DFT results

Q: What does LDA give for zirconium-doped wurtzite Al0.75Sc0.25N (6.25% of the cation sites) with 2.08% compensating cation vacancies ((0001) film at +3% biaxial strain, one quasi-random Al32Sc12Zr3N48 cell) (remark: not checked against measurements)?
A: The unit-cell dimension a is 3.358 angstrom and the unit-cell parameter c is 4.617 angstrom.

Q: What does LDA give for cubic zinc-blende AlN with 33.3% of the cations substituted by Sc (stress-free, one quasi-random Al32Sc16N48 cell)?
A: The unit-cell dimension a is 4.495 angstrom.

Task: estimate the LDA result for AlN:Zn (rock salt, 18.8 cation% Zn, 6.25% of N sites vacant for charge compensation) (stress-free, one quasi-random Al39Zn9N45 cell) (remark: not checked against measurements).
Answer: unit-cell dimension a 4.071 angstrom

Q: What does PBEsol give for GaN:Zn (rock salt, 6.25 cation% Zn, 2.08% of N sites vacant for charge compensation) (stress-free, one quasi-random Ga45Zn3N47 cell) (remark: not checked against measurements)?
A: The unit-cell dimension a is 4.233 angstrom.